{"compound": "La2MgIn8", "space_group": "#123", "method": "r²SCAN", "interband imaginary permittivity ε″ at 0.5 eV": 97, "interband imaginary permittivity ε″ at 0.75 eV": 62, "interband imaginary permittivity ε″ at 1 eV": 50, "interband imaginary permittivity ε″ at 1.25 eV": 40, "interband imaginary permittivity ε″ at 1.5 eV": 35, "interband imaginary permittivity ε″ at 2 eV": 19}
{"compound": "TiNbB4", "space_group": "P6/mmm", "method": "r²SCAN", "interband imaginary permittivity ε″ at 3 eV": 13, "interband imaginary permittivity ε″ at 5 eV": 9.3}
{"compound": "BaPd2Zn5", "space_group": "#71", "method": "r²SCAN", "interband imaginary permittivity ε″ at 0.5 eV": 115, "interband imaginary permittivity ε″ at 0.75 eV": 64, "interband imaginary permittivity ε″ at 1 eV": 43, "interband imaginary permittivity ε″ at 1.25 eV": 35, "interband imaginary permittivity ε″ at 1.5 eV": 31, "interband imaginary permittivity ε″ at 2 eV": 11}
{"compound": "Pt12AgIn3", "space_group": "#123", "method": "r²SCAN", "interband imaginary permittivity ε″ at 0.5 eV": 107, "interband imaginary permittivity ε″ at 0.75 eV": 68, "interband imaginary permittivity ε″ at 1 eV": 44, "interband imaginary permittivity ε″ at 1.25 eV": 34, "interband imaginary permittivity ε″ at 1.5 eV": 33, "interband imaginary permittivity ε″ at 2 eV": 29}
{"compound": "YCu12", "space_group": "#139", "method": "r²SCAN", "interband imaginary permittivity ε″ at 3 eV": 12, "interband imaginary permittivity ε″ at 5 eV": 4.5}
{"compound": "Ga2Al", "space_group": "P4/mmm", "method": "r²SCAN", "interband imaginary permittivity ε″ at 0.5 eV": 57, "interband imaginary permittivity ε″ at 0.75 eV": 52, "interband imaginary permittivity ε″ at 1 eV": 39, "interband imaginary permittivity ε″ at 1.25 eV": 46, "interband imaginary permittivity ε″ at 1.5 eV": 29, "interband imaginary permittivity ε″ at 2 eV": 17}
{"compound": "BaYS2", "space_group": "#160", "method": "r²SCAN+rVV10", "interband imaginary permittivity ε″ at 3 eV": 1.2, "interband imaginary permittivity ε″ at 5 eV": 4.5}
{"compound": "EuNiIn2", "space_group": "#63", "method": "r²SCAN", "interband imaginary permittivity ε″ at 0.5 eV": 48, "interband imaginary permittivity ε″ at 0.75 eV": 37, "interband imaginary permittivity ε″ at 1 eV": 34, "interband imaginary permittivity ε″ at 1.25 eV": 24, "interband imaginary permittivity ε″ at 1.5 eV": 18, "interband imaginary permittivity ε″ at 2 eV": 18}
{"compound": "Ti2AuIn", "space_group": "#123", "method": "r²SCAN", "interband imaginary permittivity ε″ at 3 eV": 11, "interband imaginary permittivity ε″ at 5 eV": 16}
{"compound": "LaZn2", "space_group": "#227", "method": "r²SCAN", "interband imaginary permittivity ε″ at 0.5 eV": 41, "interband imaginary permittivity ε″ at 0.75 eV": 52, "interband imaginary permittivity ε″ at 1 eV": 109, "interband imaginary permittivity ε″ at 1.25 eV": 42, "interband imaginary permittivity ε″ at 1.5 eV": 28, "interband imaginary permittivity ε″ at 2 eV": 27}
{"compound": "WRh5Zn4", "space_group": "P4/mmm", "method": "r²SCAN", "interband imaginary permittivity ε″ at 3 eV": 14, "interband imaginary permittivity ε″ at 5 eV": 7.1}
{"compound": "ZrRuC", "space_group": "#189", "method": "r²SCAN", "interband imaginary permittivity ε″ at 3 eV": 21, "interband imaginary permittivity ε″ at 5 eV": 13}
{"compound": "Mn2Cu4InSn", "space_group": "#166", "method": "r²SCAN", "interband imaginary permittivity ε″ at 0.5 eV": 22, "interband imaginary permittivity ε″ at 0.75 eV": 15, "interband imaginary permittivity ε″ at 1 eV": 9.3, "interband imaginary permittivity ε″ at 1.25 eV": 7.4, "interband imaginary permittivity ε″ at 1.5 eV": 15, "interband imaginary permittivity ε″ at 2 eV": 14}
{"compound": "BaCu", "space_group": "#62", "method": "r²SCAN", "interband imaginary permittivity ε″ at 0.5 eV": 46, "interband imaginary permittivity ε″ at 0.75 eV": 43, "interband imaginary permittivity ε″ at 1 eV": 30, "interband imaginary permittivity ε″ at 1.25 eV": 23, "interband imaginary permittivity ε″ at 1.5 eV": 16, "interband imaginary permittivity ε″ at 2 eV": 10}
{"compound": "Pt5AgZn6", "space_group": "#65", "method": "r²SCAN", "interband imaginary permittivity ε″ at 0.5 eV": 33, "interband imaginary permittivity ε″ at 0.75 eV": 21, "interband imaginary permittivity ε″ at 1 eV": 20, "interband imaginary permittivity ε″ at 1.25 eV": 17, "interband imaginary permittivity ε″ at 1.5 eV": 13, "interband imaginary permittivity ε″ at 2 eV": 11}
{"compound": "Ta4Ir", "space_group": "#87", "method": "r²SCAN", "interband imaginary permittivity ε″ at 3 eV": 16, "interband imaginary permittivity ε″ at 5 eV": 13}